Calculated properties

Within GGA-PBEsol, a (010)-oriented slab of CdHg2Te3 (about 14 Å thick ({110} on the underlying cubic axes)) is found to have an ionization energy of 5.04 eV.
When bulk Ga2O3 (β, C2/m) is measured, the optical gap is 4.7 eV (single crystal, (100) face, UV transmission). A (100)-oriented surface of monoclinic Ga2O3 (17.9 Å film) was studied in revPBE+D3(BJ), where its theoretical bandgap equals 2.33 eV.